[GGA-PBE] C2GeSi5 in Cm, No. 8, (010) facet, 3.5 Å film (remark: doubtful): D(E) averaged from about 0.2 eV below to about 0.2 eV above EF = 0.565 states/eV per atom
[r²SCAN] In2GaAlAs4 in Cm, (010) surface, 4.2 Å film (remark: doubtful: it includes the strain energy of another functional's geometry): γ_surf = 0.53 J/m2
[PBE+D3(BJ)] LaYTe6 in Amm2: D(E) averaged from about 0.2 eV below to about 0.2 eV above EF = 0.252 states/eV per atom
[PET-OMat-S+D3(BJ) (machine-learned potential)] BiSbSeTe2 in R3m: elastic stiffness c44 = 31.31 GPa
[MACE-MPA-0 (machine-learned potential)] Ce2SiGe in Pmn21, No. 31 (remark: without LO-TO splitting): highest optical phonon frequency at Γ = 219 1/cm
[HSE06@PBE] InGaSe2, free-standing 2D crystal: calculated band gap Eg = 2.15 eV
[MACE-MPA-0 (machine-learned potential)] hexagonal HgO, neutral H at an interstitial site, 24-atom cell, O-rich (remark: doubtful: it includes the strain energy of another functional's geometry): formation energy E_f = -0.39 eV
[r²SCAN] BaGa5 in P6/mmm, No. 191: atomic volume = 22.4 Å³/atom
[GGA-PBE] Al6N4AsP in Cm, No. 8: atomic volume = 13.6 Å³/atom
[DFT-LDA] Ge5Si in P3m1, No. 156, (11-20) facet, 8.1 Å film, hydrogen-capped: ionization potential = 4.60 eV
[GGA-PBEsol] 2H-SiC, P substituting for Si, 1 in 18: cell parameter a = 3.078 Å, unit cell dimension c = 5.021 Å, mean dopant-site bond length (CN = 4) = 1.828 Å, per-atom volume change ΔV/V0 = -0.396 %
[r²SCAN] Rb2KCrF6 in Fm-3m, No. 225: maximum zone-centre vibrational frequency of the computational cell = 563.2 1/cm, largest local spin magnetic moment μ_spin = 2.845 μ_B
[GGA-PBE] SiGe3C4 in Pm-3m (remark: doubtful): D(E) averaged from about 0.4 eV below to about 0.4 eV above EF = 0.312 states/eV per atom
[HSE] SnSi2 in P-3m1, No. 164, (11-20) facet, 6.2 Å film, hydrogen-capped: calculated minimum direct energy gap = 2.120 eV
[PBE+D3] Cd3F2Cl4 in I4/mmm: effective mass of electrons = 0.33 mₑ
[PET-OMAD-S (machine-learned potential)] Ta3Sb in Pm-3n, No. 223, Pb substituting for Sb, 1 in 8: energy of substitution = 1.53 eV
[GGA-PBE] CoFe in Cmmm, (100) surface, 5.6 Å film (remark: doubtful: it includes the strain energy of another functional's geometry): γ_surf = 2.78 J/m2
[GGA-PBE] Sc4SeTe5, sheet: ionization potential = 5.22 eV
[DFT-LDA] YSc5N6 in C2/m, No. 12, (100) facet, 14.6 Å film (remark: doubtful: it includes the strain energy of another functional's geometry): γ_surf = 3.11 J/m2
[GGA-PBE] CsRbCl2 in P-3m1, No. 164, (10-10) facet, 12.0 Å film (remark: doubtful: it includes the strain energy of another functional's geometry): γ_surf = 0.16 J/m2
[r²SCAN+D3(BJ)-ATM] Pt5S2Se8 in P-3m1, No. 164 (remark: doubtful: it relaxed to a cell whose proportions differ from the given one's by over 8%): D(E) averaged from about 0.4 eV below to about 0.4 eV above EF = 0.110 states/eV per atom
[GGA-PBE] WSiC2 in R3m, No. 160: D(E) averaged from about 0.4 eV below to about 0.4 eV above EF = 0.401 states/eV per atom
[r²SCAN] In3GaAlP5 in R3m, No. 160: directionally averaged hole effective mass (harmonic mean) = 0.230 mₑ
[r²SCAN] alpha-PbO2-type SnO2 in Pbcn, In substituting for Sn, 1 in 8: energy of substitution = 2.45 eV
[GGA-PBE] beta-Si3N4, neutral vacant N site (site 1 of 2), 28-atom cell: calculated widest band gap in the vicinity of the Fermi level = 2.291 eV, calculated ε(lowest unoccupied) − ε(highest occupied) = 0.000 eV; vs lab value: undoped Si3N4 (amorphous): band gap 5.0 eV (298 K)
[PBE+D3(BJ)] ZnBi2Se4 in R-3m, No. 166, free-standing 2D crystal, 2 layers: ionization potential = 5.28 eV
[SevenNet-0 (machine-learned potential)] CdHgZn6Se8 in Cm: Hill-averaged shear modulus GH = 18.00 GPa, isotropic Young's modulus in the Voigt–Reuss–Hill (VRH) scheme = 48.41 GPa, maximum zone-centre vibrational frequency of the computational cell = 208.8 1/cm, excess enthalpy over a mechanical mixture of P3m1 CdZn3Se4 and P3m1 HgZn3Se4 = 0.584 meV per atom
[GGA-PBEsol] wurtzite CdO in P63mc, No. 186, neutral Cd interstitial, 36-atom cell: largest atomic shift in the host crystal = 0.363 Å
[MACE-MPA-0 (machine-learned potential)] Ga3Al5As8 in P3m1, Zn substituting for Ga (site 2 of 3), 1 in 9: energy of substitution = 0.64 eV
[MACE-MPA-0 (machine-learned potential)] LaY5Ta2O14 in C2/m, No. 12: E_form = -3.56 eV per atom
[GGA-PBEsol] MgZnO2 in P3m1, No. 156, neutral vacant Zn site (site 1 of 2), 32-atom cell (remark: doubtful: the moment doesn't fit the electron count, so bands are partly filled on this k-mesh): total spin magnetic moment of the cell = 1.852 μ_B, largest local spin magnetic moment μ_spin = 0.324 μ_B
[PBE+D3(BJ)] HfTe2 in P-3m1, No. 164, free-standing 2D crystal, 3 layers: D(E) averaged from about 0.2 eV below to about 0.2 eV above EF = 0.284 states/eV per atom